Calculated properties

- AuIn3 (P42/n), (120) surface: DFT-r2SCAN electron work function 3.98 eV
- (011)-oriented AsSe₂S surface (No. 1): DFT-r2SCAN ionization potential (semilocal DFT) 5.71 eV, E_vac − E_CBM (semilocal DFT) 4.32 eV